| crystal | symmetry | method | result |
|---|---|---|---|
| CaCu2Si | Cmcm, No. 63 | DFT (r2SCAN) | L* value 69; a* 3; b* (CIELAB color) -4; C*ab 4 |
| Ba3CaPu2O9 | P-3m1, No. 164 | DFT (r2SCAN) | density-of-states mass of conduction electrons 23 mₑ; effective density of states at the conduction band edge at room temperature 2.8e+21 cm^-3; CB1–CB2 separation within the CBM spin channel 0.53 eV; hole effective mass 12 mₑ; valence band DOS mass 13 mₑ; NV (300 K) 1.2e+21 cm^-3 |
| KVOBr4 | C2, No. 5 | r2SCAN+rVV10 shifted to the HSE06 gap | refractive index for 589 nm light polarised parallel to the b-axis 2.10; RI at 589 nm (along c) 2.82; refractive index along a* (λ = 589 nm) 3.78 |
| LaIClF | R3m, No. 160 | r2SCAN+rVV10 | formation energy relative to the convex hull 23 meV atom⁻¹; E_coh 5.03 eV/atom; density ρ 4.83 g/cm^3; DFT+SOC formation energy -3.057 eV/atom |
| ZnInCrSe4 | Imma, No. 74 | DFT (r2SCAN) | C11 119 GPa; C12 33.9 GPa; C13 53.7 GPa; C22 116 GPa; C23 56.4 GPa; C33 103 GPa |
| Sr2FeTaO6 | P21/c, No. 14 | r2SCAN+U | me* 3.50 mₑ |
| Ca2Ir3ZnGa4 | P-4m2, No. 115 | DFT (r2SCAN) | ε″ (interband, 0.5 eV) 102; ε″ (interband, 0.75 eV) 70; ε″ (interband, 1 eV) 50; ε″ (interband, 1.25 eV) 31; ε″ (interband, 1.5 eV) 24; ε″ (interband, 2 eV) 15 |
| Ti5AuZn4 | Pmmm | DFT (r2SCAN) | mean Ti Bader volume 12.0 Å3; mean Au Bader volume 23.4 Å3; mean Zn Bader volume 18.3 Å3 |
| CoIr2Pt | P4mm, No. 99 | DFT (r2SCAN) | modulus of rigidity (G) 148 GPa; E-modulus 379 GPa; negative ratio of transverse to axial strain 0.28; density ρ 19.3 g/cm^3; K 281 GPa; universal anisotropy index A^U 0.43 |
| CrNi9Ge2 | P4/mmm | DFT (r2SCAN) | ε″ (interband, 0.5 eV) 67; ε″ (interband, 0.75 eV) 65; ε″ (interband, 1 eV) 66; ε″ (interband, 1.25 eV) 57; ε″ (interband, 1.5 eV) 51; ε″ (interband, 2 eV) 25 |
| Mn2Co5Ga3 | R-3m, No. 166 | DFT (r2SCAN) | cell volume per atom 11.6 Å3/atom |
| Ti2FeAs | P21/m, No. 11 | DFT (r2SCAN) | logarithmic volume derivative of the magnetic moment 2.05; K 128 GPa |
| B2 ZrRh | - | DFT (r2SCAN) | ΔEf -0.79 eV/atom |
| ThHSI | R3m | r2SCAN+rVV10 | per-atom electron population of the occupied Th(6d) states 2.4; per-atom electron population of the occupied Th(5f) states 0.6; mean energy of the filled thorium 5f states measured from the valence band edge -0.94 eV; per-atom electron population of the occupied H(1s) states 1.1; mean energy of the filled hydrogen 1s states measured from the valence band edge -2.42 eV; per-atom electron population of the occupied S(3p) states 4.6 |
| VW4Mo4 | Fmmm, No. 69 | DFT (r2SCAN) | V–Mo nearest-neighbor distance 2.71 Å; first-neighbor distance r(W–W) 2.71 Å |
| Rb2MgNp2S6 | C2/m, No. 12 | r2SCAN+rVV10 | average partial charge on rubidium by Bader partitioning 0.82 e; average partial charge on magnesium by Bader partitioning 1.71 e; average partial charge on neptunium by Bader partitioning 2.06 e; average partial charge on sulfur by Bader partitioning -1.25 e |
| Ni5(SeO3)4Br2 | P-1, No. 2 | r2SCAN+U | formation energy relative to the convex hull 0.0 meV atom⁻¹; density ρ 4.72 g/cm^3 |
| BaPd3In2 | Cmcm, No. 63 | DFT (r2SCAN) | Ba 5d projected DOS at the Fermi level (states/eV per Ba atom) 0.28; Pd 4d projected DOS at the Fermi level (states/eV per Pd atom) 0.17; In 5s projected DOS at the Fermi level (states/eV per In atom) 0.057; In 5p projected DOS at the Fermi level (states/eV per In atom) 0.39 |
| Sr2Ir2Zn3 | C2/m, No. 12 | DFT (r2SCAN) | ωp 3.58 eV; root mean square (RMS) electron velocity on the Fermi surface 4.81 ×10⁵ m/s; figure of merit ρ0λ 19.6 ×10⁻¹⁶ Ω m²; ωp,min 2.48 eV; largest intraband plasma frequency 4.46 eV; resistivity scaling figure of merit ρλ for the best axis 14.5 ×10⁻¹⁶ Ω m² |
| SrCu2SeS | Cmcm, No. 63 | DFT (r2SCAN) | C44 34.5 GPa; C55 55.3 GPa; C66 23.0 GPa |
| CsRhMo2O8 | P-3m1, No. 164 | r2SCAN shifted to the HSE06 gap | direct absorption onset at α = 1 μm⁻¹ 3.62 eV; theoretical absorption onset relative to the band gap 0.16 eV; direct absorption onset at α = 10 μm⁻¹ 3.62 eV; α_direct at λ = 589 nm 0.00 per μm; ideal solar conversion efficiency of a 0.5 micron thick PV cell without phonon-assisted absorption 0.8 % |
| Sr2ZrSnO6 | P21/c, No. 14 | DFT (r2SCAN) | modulus of rigidity (G) 88.6 GPa; E-modulus 225 GPa; negative ratio of transverse to axial strain 0.27; density ρ 5.89 g/cm^3; K 163 GPa; universal anisotropy index A^U 0.03 |
| SrCu4Si2 | Cmmm, No. 65 | DFT (r2SCAN) | L* value 76; a* 3; b* (CIELAB color) 6; C*ab 7 |
| NiB4O7 | Cmcm, No. 63 | hybrid DFT (HSE06) | magnitude of the largest Ni magnetic moment within atomic spheres 1.72 Bohr magnetons |
| Y2AuO2 | I4/mmm, No. 139 | DFT (r2SCAN) | C_abs/V of a small sphere in water (400–700 nm) 20 μm²/μm³; C_abs/V of a small sphere in water (700–1350 nm) 16 μm²/μm³ |
| Cu2TeS | R3m, No. 160 | DFT (r2SCAN) | Cu 3d projected DOS at the Fermi level (states/eV per Cu atom) 0.54; Te 5s projected DOS at the Fermi level (states/eV per Te atom) 0.016; Te 5p projected DOS at the Fermi level (states/eV per Te atom) 1.24; S 3p projected DOS at the Fermi level (states/eV per S atom) 0.81 |
| NaLiPaTe3 | Cmcm, No. 63 | r2SCAN+rVV10 | Li–Te nearest-neighbor distance 2.71 Å; Pa–Te nearest-neighbor distance 3.08 Å; Na–Te nearest-neighbor distance 3.28 Å |
| RbInPo2 | I4/mcm, No. 140 | r2SCAN+rVV10 | hole effective mass in the ab plane 0.63 mₑ; hole mass parallel to the c-axis 1.1 mₑ |
| Y3AuSe2 | Immm, No. 71 | r2SCAN+rVV10 | Vzz at the Se nucleus -0.36 ×10²¹ V/m²; EFG asymmetry (Se) 0.86 |
| Sr2Au2AsP | P-6m2, No. 187 | DFT (r2SCAN) | cell volume per atom 24.0 Å3/atom |
| C16H12O5S | P-1 | r2SCAN+rVV10 | me* 18.00 mₑ |
| TiFe6Si5 | Immm, No. 71 | DFT (r2SCAN) | reflectance at a wavelength of 450 nm 51 %; reflectance at a wavelength of 550 nm 49 %; reflectance at a wavelength of 633 nm 47 %; reflectance at a wavelength of 650 nm 47 % |